clean RuAl(110) surface, ordered monolayer of the sulfonic acid C10H5F17O3S (R-SO3H → RSO3* + ½ H2, R = 1H,1H,2H,2H-perfluorodecyl) by BEEF-vdW on rev-vdW-DF2 geometries (remark: not checked against measurements; r2SCAN+rVV10's magnetism here may be an artefact; a small difference, which magnifies errors) -> ΔE per added molecule (2.28 → 2.66 molecules/nm², ΔE < 0 favorable) -3.0 eV, ΔE per added molecule (2.66 → 3.19 molecules/nm², ΔE < 0 favorable) -2.7 eV
clean AlN(10-10) surface, ordered monolayer of the thiol C7H8S (R-SH → RS* + H*, R = benzyl, H* on a surface anion) by BEEF-vdW on rev-vdW-DF2 geometries (remark: not checked against measurements; a small difference, which magnifies errors) -> ΔE per added molecule (2.59 → 3.24 molecules/nm², ΔE < 0 favorable) -3.4 eV, ΔE per added molecule (3.24 → 4.32 molecules/nm², ΔE < 0 favorable) -2.6 eV
α-Al₂O₃(1-102) (hydroxylated, terminal OH 4.1/nm², bridging OH 4.1/nm²), ordered monolayer of the aminosilane C22H49NSi (O-H* + R-SiMe2(NMe2) → O-SiMe2R* + HNMe2, R = octadecyl) by r²SCAN+rVV10 on rev-vdW-DF2 geometries (remark: not checked against measurements; a small difference, which magnifies errors) -> ΔE per added molecule (2.05 → 2.74 molecules/nm², ΔE < 0 favorable) -1.4 eV
bare Ta(110), ordered monolayer of the phosphonic acid C4H11O3P (R-PO(OH)2 → RPO3H* + ½ H2, R = butyl) by rev-vdW-DF2 (remark: not checked against measurements; a small difference, which magnifies errors) -> ΔE per added molecule (4.35 → 5.21 molecules/nm², ΔE < 0 favorable) -2.7 eV
bare tetragonal SrTiO3(001), TiO2-ended, ordered monolayer of the sulfonic acid C6H6O3S (R-SO3H → RSO3* + H*, R = phenyl, H* on a surface anion) by r²SCAN+rVV10 on rev-vdW-DF2 geometries (remark: not checked against measurements; a small difference, which magnifies errors) -> ΔE per added molecule (2.20 → 3.30 molecules/nm², ΔE < 0 favorable) -3.1 eV, ΔE per added molecule (3.30 → 4.95 molecules/nm², ΔE < 0 favorable) -1.0 eV
bare anatase TiO2(101), ordered monolayer of the phosphonic acid C11H26NO3P (R-PO(OH)2 → RPO3H* + H*, R = 11-aminoundecyl, H* on a surface anion) by BEEF-vdW on rev-vdW-DF2 geometries (remark: not checked against measurements; a small difference, which magnifies errors) -> ΔE per added molecule (2.58 → 3.45 molecules/nm², ΔE < 0 favorable) -2.4 eV